Sn3Si3N8 [P-6], neutral N vacancy (next to 3 Sn), 28-atom cell | r2SCAN meta-GGA | calculated gap between filled and empty levels: 0.000 eV